At the r2SCAN+U level, BiFeO₄ in Cmmm shows an electron effective mass of 0.30 electron masses.
According to r2SCAN, Zn2Sn2AsP3 in C2 has an electron effective mass of 0.09 electron masses.
At the r2SCAN+rVV10 level, C4N5S3Cl3 in P21/m shows an electron effective mass of 3.30 electron masses.
At the r2SCAN level, MnWN2 in Pbcm shows an electron effective mass of 0.88 electron masses.